Calculated properties

[RPBE ΔSCF on r²SCAN+rVV10 geometries] pristine (001) facet of C54-type TiSi2, surface Ti atom (bonded to 7 Si, and to O of the adsorbate; level with the adsorbate-free surface's top heavy atom) beside intact adsorbed HCHO, surface coverage 0.64 nm⁻² (remark: its lab check passed, but had no case like this; the thin slab distorts; the surface is metastable, as it has a lower form): ΔBE(Ti 2p3/2) vs. the substrate peak = 0.54 eV